{"formula": "ordered Ba0.75Ca0.25H2", "sg": "Pm-3m", "case": "neutral antisite calcium on the barium sublattice (Ca_Ba), calculated in a cell of 48 atoms", "xc": "DFT-HSE06", "theoretical largest E_g near the Fermi energy [eV]": 1.510, "theoretical energy gap between occupied and unoccupied states [eV]": 1.510}
{"formula": "Ti5Ge3", "sg": "P63/mcm", "case": "neutral Ge interstitial, 32-atom cell", "xc": "DFT-PBEsol", "DOS within ~0.4 eV of E_F [states/eV per atom]": 0.674}
{"formula": "Al5N2P2As", "sg": "R3m", "xc": "DFT-PBEsol", "unit cell dimension a [Å]": 3.569, "lattice constant c [Å]": 44.87}
{"formula": "HfVO4(010) slab", "sg": "Cmmm", "case": "6.7 Å thick film", "xc": "revPBE", "work function [eV]": 4.99}
{"formula": "RhCo2Ni", "sg": "Pmm2", "xc": "DFT-PBE", "DOS within ~0.4 eV of E_F [states/eV per atom]": 1.125, "spin polarization around the Fermi energy [%]": -41.71, "maximum spin magnetic moment on a single atom [μ_B]": 1.898}
{"formula": "BiS2", "sg": "C2/m", "case": "(001) surface, 4.4 Å film", "xc": "DFT-PBEsol", "electron affinity χ [eV]": 4.14}
{"formula": "InGaZnO4 (indium gallium zinc oxide)", "sg": "R3m", "case": "neutral vacancy on the gallium sublattice (V_Ga), calculated in a cell of 28 atoms", "xc": "DFT-PBEsol", "total spin magnetic moment of the cell [μ_B]": 3, "maximum spin magnetic moment on a single atom [μ_B]": 0.377}
{"formula": "Rb2AgSb", "sg": "Cmcm", "case": "magnesium incorporated on the silver sublattice (Mg_Ag), 12.5% Mg substitution", "xc": "DFT-PBEsol", "unit cell dimension a [Å]": 10.92, "b [Å]": 8.485, "lattice constant c [Å]": 6.385, "average distance from the dopant site to its 2 nearest neighbors [Å]": 2.751, "relative change in volume per atom [%]": 1.051}
{"formula": "BN (boron nitride)", "sg": "Fmm2", "case": "atomically thin sheet, 2-layer slab", "xc": "HSE06@PBE", "valence band maximum below the vacuum level [eV]": 6.55}
{"formula": "TiTaNbC3", "sg": "P3m1", "xc": "DFT-PBE", "unit cell dimension a [Å]": 3.139, "lattice constant c [Å]": 7.668}
{"formula": "CaMg2Sb2", "sg": "P-3m1", "xc": "RPBE", "theoretical energy band gap [eV]": 0.89}
{"formula": "AuCu3-type ScIn3", "sg": "Pm-3m", "xc": "DFT (LDA)", "remark": "doubtful", "DOS within ~0.2 eV of E_F [states/eV per atom]": 0.518, "average Fermi velocity [10⁵ m/s]": 5.694}
{"formula": "CdI2-type tin(IV) selenide", "case": "atomically thin sheet, 4-layer slab", "xc": "DFT (LDA)", "theoretical lowest direct band-gap energy E_dir [eV]": 0.836, "expt.": "bulk SnSe2 (CdI2 type, P-3m1): smallest direct gap 1.97 eV (single crystal, 77 K, allowed direct transitions, optical absorption edge)"}
{"formula": "InGa2Al3N6", "sg": "Cm", "case": "neutral vacancy on the gallium sublattice (V_Ga) (site 1 of 2), calculated in a cell of 36 atoms", "xc": "DFT (LDA)", "total spin magnetic moment of the cell [μ_B]": 3, "maximum spin magnetic moment on a single atom [μ_B]": 0.673}
{"formula": "WMo2S6", "sg": "Cm", "case": "sheet, 1 layer", "xc": "DFT-PBE", "valence band maximum below the vacuum level [eV]": 5.77}
{"formula": "TiO2 (titania)", "sg": "Pnma", "case": "(001) surface plane, 13.5 Å thick film", "xc": "DFT-PBE", "electron affinity χ [eV]": 3.98, "expt.": "TiO2 (phase not stated): electron affinity 4.2 eV (approximate, solar cell photoanode)"}